Simulation summary

Crystal	Symmetry	Method	Remark	Result
PdAuIn	Imma, #74	OFR2	-	E_f -0.3 eV per atom
Ba2Lu2O5	P4/mmm	GGA-PBEsol	-	volume per atom 17 Å3/atom
SrMgAl₂Ge₂	P3̄m1, #164	r²SCAN	-	e-ph resistivity at 300 K (I ∥ ab) 14.33 uOhm cm; e-ph resistivity at 300 K (I ∥ c) 83.81 uOhm cm; e-ph coupling constant 0.572; electronic mean free path ℓ at 300 K 8.588 nm
LaPd₂Sb	R3̄m, #166	r²SCAN	-	basal-plane ρλ 14.81 10⁻¹⁶ Ω m²; c-axis resistivity–mean free path product 28.43 10⁻¹⁶ Ω m²
Tl₂SiSe₃	P1̄, #2	GLLB-SC	-	computed direct band gap 3.336 eV
GaSb₃N₃As	P3m1, #156	PET-OMAD-S (machine-learned potential)	doubtful: the cell is unstable against strain in DFT	C44 25.51 GPa; ν (Hill average) 0.309; longitudinal sound velocity vl (polycrystalline) 3.680 km s⁻¹; polycrystalline transverse sound velocity 1.933 km s⁻¹; elastic-constant Debye temperature TD 242.0 K
Pd₂PtAl	P4/mmm, #123	PET-OMat-S (machine-learned potential)	without LO-TO splitting	highest-frequency Γ mode without LO–TO splitting 318 1/cm
In₃N₂P	I4̄m2, #119	r2SCAN+D3(BJ)	-	volume per atom 18 Å3/atom